Formula, System, Functional, Remark, Result
amorphous InGaZnO4 of low density (4.75 g/cm³), "O atom (neighbours Zn at 1.90 Å (which has 4 O), In at 2.07 Å (4 O), In at 2.15 Å (5 O); 2.91 Å from the defect) at an O vacancy holding two H (charge 0; as two H on metals; the missing O was bonded to 2 In and 1 Ga; nearest metals Ga at 1.9 Å, In at 2.3 Å, In at 2.3 Å, In at 3.5 Å and Zn at 4.0 Å)", DFT (r2SCAN), such values missed their lab check; a learned potential made the glass, quadrupole coupling C_Q of ¹⁷O 4.83 MHz; field-gradient asymmetry η 0.80
Mo-for-Cu substitution in amorphous Cu50Zr50, arithmetic mean over sites, RPBE on r²SCAN geometries, not checked against measurements; a learned potential made the glass, substitution energy (against bulk Mo and bulk Cu) 0.75 eV
Nb on Ti's site in amorphous Ti42C17N41, mean over sites, DFT (r2SCAN), not checked against measurements; a learned potential made the glass; sites were chosen for an easy hop of the host's atom, binding energy to a neighbouring Ti vacancy (positive if they attract) 0.08 eV; barrier to hop into a neighbouring Ti vacancy 1.84 eV; activation energy of the vacancy hop relative to Ti's own (barrier difference less binding) 0.35 eV
CH2NC adsorbed on Mo(111), -, rev-vdW-DF2, -, shortest bond from adsorbate C to surface Mo 2.15 Å; shortest bond from adsorbate N to surface Mo 2.16 Å; longest C-N bond length within the adsorbate 1.42 Å; C-H bond length within the adsorbate 1.10 Å
amorphous HfO2 with 6.7 OH per nm², "reaction O-H* + TiCl4 → O-TiCl3* + HCl, 1.19 nm² cell, gas at 10 Pa", transition-state theory on ωB97M-V//r²SCAN+rVV10, r2SCAN+rVV10 missed its lab check on sticking probabilities; includes a surface proton's move; one patch of a glass that a learned potential made; the adsorbed molecule has a nearly broken bond, Arrhenius activation energy of the reaction from the adsorbed state (250 °C) 0.85 eV; log10 of the rate constant of the reaction from the adsorbed state in s⁻¹ (250 °C) 4.6
N-for-O substitution in amorphous In-Zn oxide with 1 In to every 1 Zn, "oxygen position formerly bound to zinc (1.93 Å) and indium (2.11, 2.13, 2.62 Å), electron chemical potential at the CBM, atomic references ½N2 and ½O2", hybrid DFT (HSE06), "a learned potential made the glass; not checked against measurements, and a related check on crystals missed; one site in one model", formation energy (charge +1) 5.27 eV; formation energy (charge -1) 4.04 eV
gas-phase reaction PdMe2(PMe3)2 → PdMe2(PMe3) + PMe3, -, a collision-limit estimate on PBE0-D3(BJ), not checked against measurements, log10 of an upper bound on the high-pressure rate constant in s⁻¹ (200 °C) 4.1; log10 of an upper bound on the high-pressure rate constant in s⁻¹ (300 °C) 6.9; log10 of an upper bound on the high-pressure rate constant in s⁻¹ (400 °C) 8.8
pristine monoclinic ZrO2(-111), "C atom (in C5HF6O2; bonded to 3 F and C; one of 2 alike) of reacted hexafluoroacetylacetone (enol) (split into C5HF6O2 (on Zr) and H (on O)), surface coverage 0.75 nm⁻²", r²SCAN on r²SCAN+rVV10 geometries, other products may be lower, "Bader charge of C (ground state) 1.86 e; Bader charge of C (with the core hole, counting its charge) 0.91 e; adsorbate's gain of Bader electrons with the core hole (which overstates the charge transfer) 0.12; range of the initial-state C 1s shifts over the like atoms (highest less lowest) 0.21 eV"
the reaction SiH2OH* → SiH2* + OH* on Si-terminated tetragonal WSi2(112), -, optB88-vdW//rev-vdW-DF2, not checked against measurements, reaction energy (each species adsorbed separately) -0.39 eV
Sb_5 cluster on 1L-MoS2, most stable 3D or vertical isomer, r²SCAN+rVV10, -, shortest Sb-Sb distance within the cluster 2.81 Å; shortest distance to a surface S atom 3.42 Å; net Bader charge on the cluster 0.21 e; net Hirshfeld spin moment on the cluster 0.8 μB; adhesion energy against the free cluster frozen in this shape (positive if bound) 0.75 eV
Ge–Si bond cleavage in Ge(SiH3)2(OH)-SiH3 (a cluster model of SiGe) by HF2⁻ in aqueous solution, "3 additional explicit water molecules, 1 M etchant, direct pathway without adduct formation", r²SCAN-D4/SMD//B3LYP-D4, this method missed its lab check; a structure keeps a stray imaginary mode; ωB97M-V's barriers for Ge and SiGe are far above those from measured etch rates, "Gibbs energy barrier at 25 °C (largest rise from the reactants or any minimum reached first) 143.0 kJ/mol; log10 of the Eyring rate per bond in s⁻¹ (25 °C, 1 mol/L of etchant) -12.3"
Mo-substitutional Ti in freestanding ML 2H-MoTe2, -, hybrid DFT (HSE06), "the spin is unsure; such sites, shapes and spins missed their lab check", net spin moment (charge +1) 3 μB; net spin moment (charge 0) 2 μB
gas-phase dissociative electron attachment e⁻ + Ti(NMe2)(OH)3 → Ti(OH)3⁻ + NMe2, -, r²SCAN-D4//ωB97X-D3(BJ), not checked against measurements, thermochemical threshold energy at 0 K 2.96 eV
(101)-oriented α-cristobalite SiO2 with 4.9 single surface silanol groups per square nanometer, "etch step (*O)3Si(NH2) + H2O(g) → (*O)3Si(OH) + NH3(g) (H2O replacing NH2), simulation cell of 1.63 nm²", r²SCAN+rVV10, -, "highest occupied level of the slab (before the step, relative to vacuum) -7.45 eV; lowest unoccupied level of the slab (before the step, relative to vacuum) -1.41 eV; highest occupied level of the slab (after the step, with any gaseous product gone, relative to vacuum) -8.06 eV; lowest unoccupied level of the slab (after the step, with any gaseous product gone, relative to vacuum) -1.52 eV"
free pair of neutral carbon and gold atoms, "lowest-energy electronic solution found, vs. two non-interacting atoms", scalar-relativistic Hartree-Fock, not checked against measurements, interaction energy (1.1 Å apart) 28.68 eV; interaction energy (1.2 Å apart) 17.09 eV; interaction energy (1.3 Å apart) 9.987 eV; interaction energy (1.4 Å apart) 5.618 eV; interaction energy (1.5 Å apart) 2.952 eV; interaction energy (1.6 Å apart) 1.321 eV
bilayer α-In2Se3 with oppositely polarized layers (tetrahedral sides inward) sliding from AcBbA BcCaB into AcBbA CaAbC registry, "stacking listed bottom to top, anions in uppercase", optB86b-vdW, "not checked against measurements; a layer's own planes slip at some shifts, so it may keep its form only by symmetry; sensitive to the choice of valence shells", interlayer binding energy 18.78 meV/Å²; peak interlayer shear stress 317 MPa
4H-SiC(0001) with 1 ML of H (one atop each surface Si), "reaction Si-H* + aniline → Si-NHPh* + H2, A = 0.98 nm² per cell", optB88-vdW//r²SCAN+rVV10, not checked against measurements; on the hexagonally stacked one of this polytype's two terraces, reaction energy (from the separated reactants to the adsorbed products) -0.47 eV; reaction energy (from the separated reactants to the separated products) -0.39 eV; desorption energy of the gaseous product 0.08 eV
SiF3N(CH3)2* on Si-terminated NbSi2(10-12), -, r²SCAN+rVV10//rev-vdW-DF2, the same calculation in rev-vdW-DF2 missed its lab check, "adsorption energy (negative if bound) -0.62 eV; formation energy (against CH4(g), NH3(g), SiH4(g), HF(g) and H2(g)) -3.27 eV"
F-terminated amorphous Al2O3 (7.2 F nm⁻²), "surface F atom (bonded to 2 Al; 0.2 Å above the adsorbate-free surface's top heavy atom) beside reacted BCl3 (split into BCl2 (on O) and Cl (on Al)), surface coverage 0.90 nm⁻²", r²SCAN ΔSCF on r²SCAN+rVV10 geometries, "its lab check passed, but had no case like this; one small patch, and a learned potential made the glass; the surface is metastable, as it has a lower form; other products may be lower", "core-level F 1s binding energy (from the vacuum level of the adsorbate-free surface, calibrated to one measured line) 693.03 eV"
adsorbate-free Ru(0001) surface, "ordered monolayer of the carboxylic acid C9H18O2 (R-COOH → RCOO* + ½ H2, R = octyl), Γ = 3.97 molecules nm⁻², 1/cell", optB88-vdW on rev-vdW-DF2 geometries, not checked against measurements; noisy by about 0.05 eV, work function of the uncoated surface 5.32 eV
a-In-Ga-O (cation ratio In:Ga = 1:5), "O atom (bonded to 1 In and 2 Ga; 2.78 Å from the defect) at interstitial H (charge +1; as a hydroxyl; nearest metals In at 2.4 Å, Ga at 2.5 Å, In at 2.6 Å, Ga at 3.0 Å and Ga at 3.4 Å)", LAK on r²SCAN geometries, such values missed their lab check; a learned potential made the glass, quadrupole coupling C_Q of ¹⁷O 4.34 MHz
the gas-phase reaction CH3C(O)OH + cyclo[NHSiH2NHSiH2] → CH3C(O)OSiH2NHSiH2NH2, second reactant: a molecular model of a silazane ring of two Si; surface modeled: silicon nitride, CCSD(T)//ωB97X-D3(BJ), not checked against measurements; a structure keeps a stray imaginary mode, reaction enthalpy at 298 K -141.1 kJ/mol
gaseous WS2, name: tungsten disulfide, ωB97X-D3(BJ), a ground state's spin is unsure, harmonic wavenumber (mode 1 of 3 in ascending order) 164 cm-1; harmonic wavenumber (mode 2 of 3 in ascending order) 569 cm-1; harmonic wavenumber (mode 3 of 3 in ascending order) 586 cm-1
electron-induced dipolar dissociation of gaseous TaF2(OH) into F⁻ and TaF(OH)⁺, -, B2GP-PLYP-D3(BJ)//ωB97X-D3(BJ), not checked against measurements, thermochemical threshold energy at 0 K 10.62 eV